Simulation summary

Formula; Symmetry; Case; Method; Result
Mn3Co4Si; I4/mmm; double counting: fixed, bands: r2scan, kelvin: 600; r2SCAN+DMFT at 600 K with a fixed double counting; "relative change in resistivity for a tenfold reduction in the assumed scattering rate 5 %; DMFT power factor in the paramagnetic state at 600 K 0.7 μW/(cm K²); paramagnetic DMFT electronic thermal conductivity at 600 K 9.2 W m-1 K-1"
Fe3Rh5; Cmmm; -; r2SCAN+DMFT at 600 K with a fixed double counting; "relative change in resistivity for a tenfold reduction in the assumed scattering rate 11 %; DMFT power factor in the paramagnetic state at 600 K 0.0 μW/(cm K²); paramagnetic DMFT electronic thermal conductivity at 600 K 25.0 W m-1 K-1"
Gd2Fe17C3; R-3m, No. 166; -; r2SCAN+DMFT at 600 K with a fixed double counting; "relative change in resistivity for a tenfold reduction in the assumed scattering rate 6 %; DMFT power factor in the paramagnetic state at 600 K 0.0 μW/(cm K²); paramagnetic DMFT electronic thermal conductivity at 600 K 13.0 W m-1 K-1"
Nd2CoN3; Immm; -; r2SCAN+DMFT at 600 K with a fixed double counting; "relative change in resistivity for a tenfold reduction in the assumed scattering rate 40 %; DMFT power factor in the paramagnetic state at 600 K 5.7 μW/(cm K²); paramagnetic DMFT electronic thermal conductivity at 600 K 5.0 W m-1 K-1"
MnGa3; P4_2/mnm, No. 136; -; r2SCAN+DMFT at 600 K with a fixed double counting; "relative change in resistivity for a tenfold reduction in the assumed scattering rate 21 %; paramagnetic DMFT electronic thermal conductivity at 600 K 2.9 W m-1 K-1"
Co21Ge2B6; Fm-3m, No. 225; -; r2SCAN+DMFT at 600 K with a fixed double counting; "relative change in resistivity for a tenfold reduction in the assumed scattering rate 43 %; paramagnetic DMFT electronic thermal conductivity at 600 K 17.7 W m-1 K-1"
6H-Ba3InRu2O9; -; -; r2SCAN+DMFT at 600 K; "relative change in resistivity for a tenfold reduction in the assumed scattering rate 14 %; paramagnetic DMFT electronic thermal conductivity at 600 K 0.4 W m-1 K-1"
ScCoSn; Pnma, No. 62; -; r2SCAN+DMFT at 600 K with a fixed double counting; relative change in resistivity for a tenfold reduction in the assumed scattering rate 81 %
Fe8Al2Ge; C2/m, No. 12; -; r2SCAN+DMFT at 600 K with a fixed double counting; "relative change in resistivity for a tenfold reduction in the assumed scattering rate 2 %; DMFT power factor in the paramagnetic state at 600 K 0.4 μW/(cm K²); paramagnetic DMFT electronic thermal conductivity at 600 K 9.3 W m-1 K-1"
TcCo2Ga4; P4/mmm, No. 123; -; r2SCAN+DMFT at 600 K with a fixed double counting; relative change in resistivity for a tenfold reduction in the assumed scattering rate 83 %
GdCo2Ge2; I4/mmm, No. 139; -; r2SCAN+DMFT at 600 K with a fixed double counting; relative change in resistivity for a tenfold reduction in the assumed scattering rate 86 %
L12 FeNi3; Pm-3m; j: 0.4, double counting: fixed, bands: r2scan, kelvin: 600; r2SCAN+DMFT at 600 K with J = 0.4 eV and a fixed double counting; "relative change in resistivity for a tenfold reduction in the assumed scattering rate 34 %; paramagnetic DMFT electronic thermal conductivity at 600 K 35.7 W m-1 K-1"